Simulation summary

DFT-r2SCAN gives Au1 N1 Ti2 in No. 63 a second-order elastic constant C<sub>44</sub> of 118 GPa, a second-order elastic constant C<sub>55</sub> of 98.5 GPa and a second-order elastic constant C<sub>66</sub> of 32.0 GPa.
DFT-r2SCAN predicts that VW<sub>6</sub>Mo<sub>5</sub> in Immm has a second-order elastic constant C<sub>11</sub> of 469 GPa, a second-order elastic constant C<sub>12</sub> of 180 GPa, a second-order elastic constant C<sub>13</sub> of 225 GPa, a second-order elastic constant C<sub>22</sub> of 519 GPa, a second-order elastic constant C<sub>23</sub> of 178 GPa and a second-order elastic constant C<sub>33</sub> of 469 GPa.
DFT-r2SCAN predicts that Ba<sub>2</sub>CuSi<sub>3</sub> in Fddd has a second-order elastic constant C<sub>11</sub> of 132 GPa, a second-order elastic constant C<sub>12</sub> of 26.6 GPa, a second-order elastic constant C<sub>13</sub> of 26.7 GPa, a second-order elastic constant C<sub>22</sub> of 131 GPa, a second-order elastic constant C<sub>23</sub> of 27.3 GPa and a second-order elastic constant C<sub>33</sub> of 105 GPa.
r2SCAN+U gives Ba<sub>3</sub>Ti<sub>4</sub>O<sub>9</sub> in C2 a second-order elastic constant C<sub>11</sub> of 221 GPa, a second-order elastic constant C<sub>12</sub> of 104 GPa, a second-order elastic constant C<sub>13</sub> of 57.6 GPa, a second-order elastic constant C<sub>22</sub> of 236 GPa, a second-order elastic constant C<sub>23</sub> of 71.8 GPa and a second-order elastic constant C<sub>33</sub> of 270 GPa.
DFT-r2SCAN gives Y<sub>3</sub>Pt<sub>12</sub>Sb in P4/mmm a second-order elastic constant C<sub>11</sub> of 255 GPa, a second-order elastic constant C<sub>12</sub> of 161 GPa, a second-order elastic constant C<sub>13</sub> of 161 GPa, a second-order elastic constant C<sub>33</sub> of 256 GPa, a second-order elastic constant C<sub>44</sub> of 83.1 GPa and a second-order elastic constant C<sub>66</sub> of 83.1 GPa.
r2SCAN+rVV10 gives C<sub>4</sub>H<sub>8</sub>Cl<sub>2</sub>O<sub>2</sub>Sn in P2<sub>1</sub>/c a second-order elastic constant C<sub>44</sub> of 5.2 GPa, a second-order elastic constant C<sub>55</sub> of 7.6 GPa, a second-order elastic constant C<sub>66</sub> of 4.3 GPa, a second-order elastic constant C<sub>15</sub> of 0.0 GPa, a second-order elastic constant C<sub>25</sub> of 0.7 GPa and a second-order elastic constant C<sub>35</sub> of 1.2 GPa.
r2SCAN+rVV10 predicts that BaSeF in C2/m has a second-order elastic constant C<sub>11</sub> of 82.6 GPa, a second-order elastic constant C<sub>12</sub> of 29.3 GPa, a second-order elastic constant C<sub>13</sub> of 38.2 GPa, a second-order elastic constant C<sub>22</sub> of 92.2 GPa, a second-order elastic constant C<sub>23</sub> of 33.3 GPa and a second-order elastic constant C<sub>33</sub> of 55.7 GPa.
r2SCAN+U gives MnNbO<sub>4</sub> in P2/c (remark: elastically unstable) a second-order elastic constant C<sub>46</sub> of 75.2 GPa.
DFT-r2SCAN predicts that Ca8CuSn2 in C2/m has a second-order elastic constant C<sub>46</sub> of 2.1 GPa.
DFT-r2SCAN gives Ca<sub>6</sub>Zn<sub>2</sub>Al in Immm a second-order elastic constant C<sub>44</sub> of 18.2 GPa, a second-order elastic constant C<sub>55</sub> of 12.4 GPa and a second-order elastic constant C<sub>66</sub> of 19.5 GPa.
DFT-r2SCAN predicts that Nb6VAu in Cmmm has a second-order elastic constant C<sub>44</sub> of 66.8 GPa, a second-order elastic constant C<sub>55</sub> of 29.5 GPa and a second-order elastic constant C<sub>66</sub> of 51.6 GPa.
DFT-r2SCAN gives tongbaite (chrome carbide) a second-order elastic constant C<sub>44</sub> of 206 GPa, a second-order elastic constant C<sub>55</sub> of 134 GPa and a second-order elastic constant C<sub>66</sub> of 219 GPa.
DFT-r2SCAN gives Ru<sub>2</sub>TaIn in Fm-3m a second-order elastic constant C<sub>11</sub> of 396 GPa, a second-order elastic constant C<sub>12</sub> of 165 GPa and a second-order elastic constant C<sub>44</sub> of 129 GPa.
DFT-r2SCAN gives La<sub>2</sub>Rh<sub>2</sub>Sn<sub>3</sub> in C2/m a second-order elastic constant C<sub>46</sub> of -11.1 GPa.
DFT-r2SCAN predicts that SrRhO<sub>3</sub> in Cmcm has a second-order elastic constant C<sub>44</sub> of 80.5 GPa, a second-order elastic constant C<sub>55</sub> of 73.4 GPa and a second-order elastic constant C<sub>66</sub> of 86.9 GPa.
DFT-r2SCAN gives BaIr2GaAs in I4mm a second-order elastic constant C<sub>11</sub> of 191 GPa, a second-order elastic constant C<sub>12</sub> of 64.5 GPa, a second-order elastic constant C<sub>13</sub> of 50.0 GPa, a second-order elastic constant C<sub>33</sub> of 71.4 GPa, a second-order elastic constant C<sub>44</sub> of 48.4 GPa and a second-order elastic constant C<sub>66</sub> of 78.8 GPa.